First-principles data

neutral Ga atom interacting with a neutral Tl atom in vacuum, lowest-lying state found, central collision (b = 0), energy in the centre-of-mass frame by scalar-relativistic ωB97M-V (remark: not checked against measurements) → distance of closest approach (at 300 eV) 0.924 Å, distance of closest approach (at 1000 eV) 0.681 Å, distance of closest approach (at 3000 eV) 0.502 Å
neutral Ti atom interacting with a neutral Ir atom in vacuum, lowest-lying state found, central collision (b = 0), energy in the centre-of-mass frame by scalar-relativistic ωB97M-V (remark: not checked against measurements) → distance of closest approach (at 300 eV) 0.846 Å, distance of closest approach (at 1000 eV) 0.632 Å, distance of closest approach (at 3000 eV) 0.4521 Å
an isolated pair of neutral Cr and Sr atoms, lowest electronic state found, head-on collision, by centre-of-mass energy by scalar-relativistic ωB97M-V (remark: not checked against measurements) → distance of closest approach (at 1000 eV) 0.575 Å, distance of closest approach (at 3000 eV) 0.3959 Å
an isolated pair of neutral Rb and Os atoms, lowest electronic state found, head-on collision, by centre-of-mass energy by scalar-relativistic CCSD(T) (remark: not checked against measurements; lacks spin-orbit coupling, which matters here) → distance of closest approach (at 10 eV) 1.695 Å, distance of closest approach (at 30 eV) 1.458 Å, distance of closest approach (at 100 eV) 1.183 Å
neutral Be atom interacting with a neutral Au atom in vacuum, lowest-lying state found, central collision (b = 0), energy in the centre-of-mass frame by scalar-relativistic PBE0 (remark: not checked against measurements) → distance of closest approach (at 1 eV) 1.531 Å, distance of closest approach (at 3 eV) 1.443 Å, distance of closest approach (at 10 eV) 1.271 Å, distance of closest approach (at 30 eV) 1.060 Å, distance of closest approach (at 100 eV) 0.817 Å, distance of closest approach (at 300 eV) 0.597 Å
neutral Ne atom interacting with a neutral Cl atom in vacuum, lowest-lying state found, central collision (b = 0), energy in the centre-of-mass frame by scalar-relativistic MP2 (remark: not checked against measurements) → distance of closest approach (at 3000 eV) 0.2251 Å
neutral S atom interacting with a neutral Te atom in vacuum, lowest-lying state found, central collision (b = 0), energy in the centre-of-mass frame by scalar-relativistic Hartree-Fock (remark: not checked against measurements) → distance of closest approach (at 1000 eV) 0.582 Å
neutral K atom interacting with a neutral Pt atom in vacuum, lowest-lying state found, central collision (b = 0), energy in the centre-of-mass frame by scalar-relativistic LDA (remark: not checked against measurements) → distance of closest approach (at 300 eV) 0.848 Å, distance of closest approach (at 1000 eV) 0.620 Å, distance of closest approach (at 3000 eV) 0.4383 Å
an isolated pair of neutral Co and Lu atoms, lowest electronic state found, head-on collision, by centre-of-mass energy by scalar-relativistic CCSD(T) (remark: not checked against measurements) → distance of closest approach (at 1 eV) 1.655 Å
neutral Li atom interacting with a neutral Bi atom in vacuum, lowest-lying state found, central collision (b = 0), energy in the centre-of-mass frame by scalar-relativistic MP2 (remark: not checked against measurements) → distance of closest approach (at 300 eV) 0.573 Å, distance of closest approach (at 1000 eV) 0.3696 Å, distance of closest approach (at 3000 eV) 0.2299 Å
neutral Mn atom interacting with a neutral Sn atom in vacuum, lowest-lying state found, central collision (b = 0), energy in the centre-of-mass frame by scalar-relativistic ωB97M-V (remark: not checked against measurements) → distance of closest approach (at 1 eV) 2.048 Å, distance of closest approach (at 3 eV) 1.901 Å, distance of closest approach (at 10 eV) 1.662 Å, distance of closest approach (at 30 eV) 1.406 Å, distance of closest approach (at 100 eV) 1.114 Å, distance of closest approach (at 300 eV) 0.851 Å
an isolated pair of neutral Mn and Tl atoms, lowest electronic state found, head-on collision, by centre-of-mass energy by scalar-relativistic Hartree-Fock (remark: not checked against measurements; lacks spin-orbit coupling, which matters here) → distance of closest approach (at 1 eV) 2.411 Å, distance of closest approach (at 3 eV) 2.111 Å, distance of closest approach (at 10 eV) 1.774 Å, distance of closest approach (at 30 eV) 1.478 Å, distance of closest approach (at 100 eV) 1.163 Å